According to r2SCAN+rVV10, hexagonal CmHBr2 [P63/mmc, No. 194] (evaluated at temperature T = 600 K) has a cubic force at classical thermal amplitudes (% of harmonic) of 25, a percentage share of four-phonon interactions in the scattering of heat-conducting phonons of 11 and a percentage of lattice thermal conductivity from wave-like tunnelling of 2.
At the r²SCAN level, trigonal ZrGe2O6 [P-31m, No. 162] (evaluated at temperature T = 600 K) shows a cubic force at classical thermal amplitudes (% of harmonic) of 16, a percentage share of four-phonon interactions in the scattering of heat-conducting phonons of 5 and a percentage of lattice thermal conductivity from wave-like tunnelling of 8.
According to r²SCAN, C54 TiGe2 [Fddd] (at 300 K) has a cubic force at classical thermal amplitudes (% of harmonic) of 16, a percentage share of four-phonon interactions in the scattering of heat-conducting phonons of 6 and a percentage of lattice thermal conductivity from wave-like tunnelling of 2.
At the r²SCAN level, monoclinic CaBi4O9 [P2/c, No. 13] (evaluated at temperature T = 300 K) shows a cubic force at classical thermal amplitudes (% of harmonic) of 16, a percentage share of four-phonon interactions in the scattering of heat-conducting phonons of 10 and a percentage of lattice thermal conductivity from wave-like tunnelling of 29.